DFT results

Task: estimate the r2SCAN result for YFe3Ga2 (P6/mmm, #191).
Answer: interband ε2 (0.5 eV) 48, interband ε2 (0.75 eV) 38, interband ε2 (1 eV) 30, interband ε2 (1.25 eV) 32, interband ε2 (1.5 eV) 26 and interband ε2 (2 eV) 17

Task: estimate the r2SCAN result for Zr3Cu9Al2 (Immm, #71).
Answer: interband ε2 (3 eV) 11 and interband ε2 (5 eV) 8.2